{"compound": "RuMn3N", "space_group": "Pmmm, No. 47", "method": "r²SCAN", "remark": "metallic, and in good metals electrons carry most of the heat", "bulk over shear modulus": 1.46, "longitudinal sound speed [km/s]": 5.98, "transverse sound speed [km/s]": 3.58, "mean sound speed [km/s]": 3.96, "Debye temperature [K]": 517, "minimum lattice thermal conductivity [W/(m K)]": 1.4}
{"compound": "Bi4Pd4La", "space_group": "I4/m, No. 87", "method": "r²SCAN+rVV10", "remark": "metallic, and in good metals electrons carry most of the heat", "bulk over shear modulus": 3.36, "longitudinal sound speed [km/s]": 3.01, "transverse sound speed [km/s]": 1.39, "mean sound speed [km/s]": 1.57, "Debye temperature [K]": 160, "minimum lattice thermal conductivity [W/(m K)]": 0.38}
{"compound": "TiAg6F12", "space_group": "R-3, No. 148", "method": "r²SCAN", "remark": "metallic, and in good metals electrons carry most of the heat", "bulk over shear modulus": 6.72, "longitudinal sound speed [km/s]": 3.67, "transverse sound speed [km/s]": 1.29, "mean sound speed [km/s]": 1.47, "Debye temperature [K]": 178, "minimum lattice thermal conductivity [W/(m K)]": 0.58}
{"compound": "MoNb15", "space_group": "Cmmm, No. 65", "method": "r²SCAN", "remark": "metallic, and in good metals electrons carry most of the heat", "bulk over shear modulus": 8.22, "longitudinal sound speed [km/s]": 4.90, "transverse sound speed [km/s]": 1.58, "mean sound speed [km/s]": 1.80, "Debye temperature [K]": 206, "minimum lattice thermal conductivity [W/(m K)]": 0.66}
{"compound": "Al2GaPdSc4", "space_group": "R-3m, No. 166", "method": "r²SCAN", "remark": "metallic, and in good metals electrons carry most of the heat", "bulk over shear modulus": 2.45, "longitudinal sound speed [km/s]": 5.54, "transverse sound speed [km/s]": 2.85, "mean sound speed [km/s]": 3.19, "Debye temperature [K]": 357, "minimum lattice thermal conductivity [W/(m K)]": 0.88}
{"compound": "InSbBr6", "space_group": "C2", "method": "r²SCAN+rVV10", "bulk over shear modulus": 1.85, "longitudinal sound speed [km/s]": 2.28, "transverse sound speed [km/s]": 1.28, "mean sound speed [km/s]": 1.42, "Debye temperature [K]": 133, "minimum lattice thermal conductivity [W/(m K)]": 0.27}
{"compound": "Y4CPS2", "space_group": "P2/m, No. 10", "method": "r²SCAN", "remark": "metallic, and in good metals electrons carry most of the heat", "bulk over shear modulus": 1.41, "longitudinal sound speed [km/s]": 6.47, "transverse sound speed [km/s]": 3.91, "mean sound speed [km/s]": 4.32, "Debye temperature [K]": 469, "minimum lattice thermal conductivity [W/(m K)]": 1.1}
{"compound": "In2SbP", "space_group": "I-42d, No. 122", "method": "r²SCAN+rVV10", "bulk over shear modulus": 2.06, "longitudinal sound speed [km/s]": 4.18, "transverse sound speed [km/s]": 2.27, "mean sound speed [km/s]": 2.53, "Debye temperature [K]": 244, "minimum lattice thermal conductivity [W/(m K)]": 0.51}
{"compound": "Zn3CdS4", "space_group": "P-43m, No. 215", "method": "r²SCAN", "bulk over shear modulus": 2.53, "longitudinal sound speed [km/s]": 5.08, "transverse sound speed [km/s]": 2.59, "mean sound speed [km/s]": 2.90, "Debye temperature [K]": 313, "minimum lattice thermal conductivity [W/(m K)]": 0.75}
{"compound": "MnMo3B3", "space_group": "Cmcm, No. 63", "method": "r²SCAN", "remark": "metallic, and in good metals electrons carry most of the heat", "bulk over shear modulus": 1.55, "longitudinal sound speed [km/s]": 7.87, "transverse sound speed [km/s]": 4.64, "mean sound speed [km/s]": 5.14, "Debye temperature [K]": 700, "minimum lattice thermal conductivity [W/(m K)]": 2.0}
{"compound": "TiAl (titanium aluminide)", "space_group": "Pnma, No. 62", "method": "r²SCAN", "remark": "metallic, and in good metals electrons carry most of the heat", "bulk over shear modulus": 1.57, "longitudinal sound speed [km/s]": 7.44, "transverse sound speed [km/s]": 4.37, "mean sound speed [km/s]": 4.84, "Debye temperature [K]": 571, "minimum lattice thermal conductivity [W/(m K)]": 1.4}
{"compound": "Nb2Fe3Ru", "space_group": "P63/mmc", "method": "r²SCAN", "remark": "metallic, and in good metals electrons carry most of the heat", "bulk over shear modulus": 2.73, "longitudinal sound speed [km/s]": 5.61, "transverse sound speed [km/s]": 2.78, "mean sound speed [km/s]": 3.12, "Debye temperature [K]": 385, "minimum lattice thermal conductivity [W/(m K)]": 1.1}